Calculated properties

At the harmonic transition-state theory on rev-vdW-DF2 level, the reaction CH3CH2OH* → CH3CH2O* + H* on Mo(110) precovered with 1.7 PhEt per nm² (1.75 nm² cell, PhEt: ethylbenzene) (remark: this method missed its lab check on clean surfaces' barriers; the search may have missed a lower arrangement of the layer) shows a decadic logarithm of the forward rate coefficient in s⁻¹ at 200 °C of 12.4, a decadic logarithm of the forward rate coefficient in s⁻¹ at 300 °C of 12.4, a decadic logarithm of the forward rate coefficient in s⁻¹ at 400 °C of 12.4 and a log₁₀(k_−1/s⁻¹), reverse step, per site with θ = 1 for each reacting adsorbate, T = 300 °C of -1.7. At the rev-vdW-DF2//r2SCAN+rVV10 level, the removal of one surface atom as LaBr3(g) on clean hexagonal La2O3(0001) after uptake of 5.8 HBr/nm² (1.20 nm² cell) (remark: not checked against measurements; a rebuilt layer, which a real surface needn't reach; an upper bound) shows an E_removal (easiest site found, any ligands from the surface) of 5.48 eV. At the RPBE level, C at the Ir(111)/TiN(111) coincidence interface with N-terminated TiN (one solute atom per 1.02 nm², matched at 16:13 surface cells, rotated by 13.9°, TiN strained by 0.8% and 0.8%) (remark: not checked against measurements; an idealized interface, with no sites tried inside the TiN) shows an E_seg,min (from a bulk Ir interstitial site, negative if bound) of -1.95 eV. At the HSE06 on r2SCAN geometries level, the nearest metal to an H on metal at an O vacancy holding two H (charge 0) in amorphous Ga-Zn mixed oxide with a molar Ga-to-Zn ratio of 5:1 (remark: such values missed their lab check; a learned potential made the glass; some sites include a lasting rearrangement of the glass) shows a mean abs(C_Q) of ⁷¹Ga for 16 sites with Ga as that atom of 20.2 MHz, a minimum magnitude of C_Q(⁷¹Ga) over 16 such Ga sites of 10.3 MHz, an upper end of the range of unsigned ⁷¹Ga quadrupole couplings C_Q at 16 such gallium sites of 29.3 MHz, a 1σ spread of the ⁷¹Ga NQCC (C_Q, absolute value) across 16 Ga-occupied sites of 6.2 MHz, a mean magnitude of the ⁷¹Ga quadrupole coupling constant C_Q over the 6 sites bonded to 3 O and 1 H of 21.2 MHz and a mean magnitude of the ⁷¹Ga quadrupole coupling constant C_Q over the 3 sites bonded to 3 O and 2 H of 19.6 MHz. According to ωB97M-V/SMD//B3LYP-D4, the intermediate in the aqueous cleavage of the Si-F bond of Si(OH)3-F by acid hydrolysis with H3O⁺ (2 further explicit waters, etchant at 1 mol/L, associative path; at this point: adduct) has a WBI of the Si–F bond to the leaving group of 0.53, an IAO partial charge of the central Si of 1.95 e and an IAO partial charge of the leaving fluorine atom of -0.64 e. According to r2SCAN+rVV10, a slab model of the monoclinic ZrO2 (-111) surface (P21/c, free-standing, 6 cation layers) (bare, doped with 2 Dy for Zr and 1 O vacancy per 44 Å² cell, dopants in the second cation layer) (remark: not checked against measurements; includes a move of the O vacancy to the surface) has a mean change on doping in the bond vectors of cation layer 1, counted from the face near the dopants of 0.81 Å, a mean change on doping in the bond vectors of cation layer 2, counted from the face near the dopants of 0.47 Å, a mean change on doping in the bond vectors of cation layer 3, counted from the face near the dopants of 0.25 Å, a mean change on doping in the bond vectors of cation layer 4, counted from the face near the dopants of 0.13 Å, a mean change on doping in the bond vectors of cation layer 5, counted from the face near the dopants of 0.07 Å and a mean change on doping in the bond vectors of cation layer 6, counted from the face near the dopants of 0.05 Å. At the PBEsol on r2SCAN+rVV10 geometries level, a free-standing (111) film of 6 cation layers cut from polar orthorhombic (Pca21) Hf0.5Zr0.5O2 (polar axis c, Hf and Zr in alternate planes, 1×2 cell, with 2 × (OH⁻ added on the positive face and H⁺ added on the negative face), doped with 2 Y for Hf and 1 O vacancy per 91 Å² cell, dopants in the middle layers) (remark: not checked against measurements; sensitive to the arrangement of H; its sign can depend on which middle layer the dopants took) shows a change in E_vac(positive polar face) − E_vac(negative polar face) due to doping of 0.07 eV. At the harmonic transition-state theory on r2SCAN+rVV10//rev-vdW-DF2 level, Hf(NH₃)F₄(a) → Hf(NH₂)F₄(a) + H(a) on HfN(100)-Hf/N (remark: the same calculation in rev-vdW-DF2 missed its lab check on barriers) shows a decadic logarithm of the forward rate coefficient in s⁻¹ at 200 °C of 1.9, a decadic logarithm of the forward rate coefficient in s⁻¹ at 300 °C of 3.6, a decadic logarithm of the forward rate coefficient in s⁻¹ at 400 °C of 4.8 and a log₁₀(k_−1/s⁻¹), reverse step, per site with θ = 1 for each reacting adsorbate, T = 300 °C of -11.5. According to r2SCAN on HSE06 geometries, a Zn vacancy defect adjacent to substitutional Ag on the Zn site in ZnO (charge -2, spin 1/2, about Cs symmetry, nucleus: Zn with 4 O at 1.89 to 2.00 Å, 2.96 Å from the atom with the most spin, mean of 2 alike) (remark: the isotropic part lacks core polarization) has an isotropic hyperfine coupling constant of ⁶⁷Zn of -4.33 MHz and an axial component (A∥ − A_iso)/2 of the ⁶⁷Zn hyperfine tensor of 0.58 MHz. According to DD-r2SCAN, substitutional C on the Al site in AlN (net spin 0 μB at charge -1 and 1 μB at charge -2, in a metastable form at charge -1) (remark: it has rearranged away from the named sites; one charge is never the lowest (negative U); other motions may carry the capture; one vibration describes it poorly; from an extrapolated curve; such barriers missed their lab check, and real ones can be far lower) has a non-radiative hole-capture barrier by Marcus theory, starting from charge state -2 of 1.06 eV. At the ωB97M-V//ωB97X-D3(BJ) level, the gas-phase dissociation MgCp(NEt2) → Mg(NEt2) + Cp (remark: not checked against measurements) shows a bond strength (BDE, 0 K) of 3.72 eV. At the rev-vdW-DF2 level, Cu(iPr-amd) adsorbed on Al-terminated θ-CuAl2(001) precovered with 1.1 iPr-amd per nm² (1.83 nm² cell, iPr-amd: N,N'-diisopropylacetamidinate) shows a shortest adsorbate-surface Cu-Cu bond length of 2.33 Å, a shortest Cu-Al distance (adsorbate Cu, surface Al) of 2.52 Å, a shortest N-Al distance (adsorbate N, surface Al) of 1.99 Å, a max. C-C bond length (adsorbate) of 1.53 Å, an intra-adsorbate Cu–N bond length of 1.92 Å and a longest C–N bond in the adsorbed species of 1.48 Å.